{"compound": "MnFe2", "space_group": "P-3m1", "system": "-1.5% equibiaxial strain in (0001)", "method": "LDA", "density of states within about 0.2 eV of the Fermi energy [states/eV per atom]": 1.543, "mean Fermi speed [10⁵ m/s]": 3.117, "energy relative to the unstrained structure [meV per atom]": 11.16, "average in-plane stress (σ_xx + σ_yy)/2 (tensile > 0) [GPa]": -12.29}
{"compound": "Zn6Se5Te", "space_group": "P3m1", "method": "HSE06", "calculated E_gap [eV]": 1.37}
{"compound": "InAlN2", "space_group": "P3m1", "system": "-1.5% biaxial strain in the (0001) plane", "method": "LDA", "frequency of the lowest Γ-point optical mode (negative values denote imaginary frequencies) [1/cm]": 139.8}
{"compound": "TlAlH4", "space_group": "I4/mcm", "system": "(001) biaxial strain, ε_∥ = +4.5%, ε_⊥ = 0", "method": "PW91", "remark": "doubtful: the gap is so narrow that the bands may be inverted", "direction-averaged hole mass m_h (harmonic mean) [m_0]": 0.417}
{"compound": "AuFeO2", "space_group": "C2/m", "method": "LDA", "remark": "doubtful: it includes the strain energy of another functional's geometry", "formation energy [eV atom⁻¹]": -1.00}
{"compound": "BaAlSiH", "space_group": "P3m1", "method": "PET-MAD-S 1.6 (machine-learned potential)", "volume per atom [Å3/atom]": 21.1}
{"compound": "Sn2SSe2Te", "space_group": "P3m1", "system": "at 8 GPa", "method": "LDA", "remark": "doubtful: the k-mesh, or the interpolation on it, may be too coarse", "volume per atom [Å3/atom]": 21.9}
{"compound": "SnSrTi2O6", "space_group": "Fm-3m", "method": "PBEsol", "volume per atom [Å3/atom]": 11.8}